formula; space group; functional; result
FeCoGaAl; Pmmm; r2SCAN meta-GGA; "magnetisation 0.19 T; spin polarisation at Fermi level -49 %"
Ti4VTe8; R-3m; r2SCAN+rVV10; "magnetisation 0.031 T; spin polarisation at Fermi level -84 %"
La3Fe2Ge2N3; I4/mmm; r2SCAN meta-GGA; "magnetisation 0.30 T; spin polarisation at Fermi level 15 %"
Cs2CuVCl6; P-3m1; r2SCAN+U+rVV10; magnetisation 0.090 T